First-principles data

## cubic RbNa₂P [Fm3̄m, No. 225]
vdW-DF3-opt1 results
formation energy from the elements: -0.3 eV per atom

## NiAgTe [F-43m]
r2SCAN results
formation energy from the elements: 0.0 eV per atom

## trigonal RbCdInBr₆ [P312, No. 149]
r²SCAN+D3(BJ)-ATM results
formation energy from the elements: -1.4 eV per atom

## monoclinic RbTaSI₄ [C2, No. 5]
r²SCAN+D3(BJ) results
formation energy from the elements: -1.2 eV per atom

## B2PN [I-42d]
LDA results
formation energy from the elements: -0.6 eV per atom

## AgCdInS3 [Cm]
SCAN+rVV10 results
formation energy from the elements: -0.6 eV per atom

## tetragonal NiRh₄Al₅ [P4/m, No. 83]
HSE06 results
remark: doubtful: it includes the strain energy of another functional's geometry
formation energy from the elements: -1.2 eV per atom

## LaCuS2 [P-421m]
r2SCAN results
formation energy from the elements: -1.6 eV per atom